According to LAK ΔSCF on r²SCAN geometries, a Ta atom (bonded to 1 H at 1.75 Å and 5 N at 2.13 to 2.34 Å; bonded to the added H; 4.5 Å into the electrode from the electrode's other outer plane) at interstitial H (3.2 Å into the electrode from the electrode's outer plane) in a stack of sandwich of non-crystalline HfO2 between TaN(001) slabs (oxygen content raised by 4.8 atoms per nm²) (remark: atoms' shifts narrowly missed their lab check; one small model of the interface; the stack has a lower, rebuilt form) has a Ta 4f binding energy relative to gas-phase TaF5 (solid referenced to the Fermi level, gas to the vacuum level) of -11.88 eV and a Ta 4f CLS vs. the average BE in the defect-free electrode interior of -0.10 eV.
At the r²SCAN ΔSCF level, a Ta atom (bonded to 2 O at 1.93 to 2.30 Å and 4 N at 2.13 to 2.31 Å; bonded to the added O; in the electrode's outer plane) at O on N's site (in the electrode's outer plane) in a stack of sandwich of non-crystalline SiO2 between TaN(001) slabs (oxygen content raised by 4.0 atoms per nm²) (remark: atoms' shifts narrowly missed their lab check; one small model of the interface) shows a Ta 4f binding energy relative to gas-phase TaF5 (solid referenced to the Fermi level, gas to the vacuum level) of -11.17 eV and a Ta 4f CLS vs. the average BE in the defect-free electrode interior of 0.65 eV.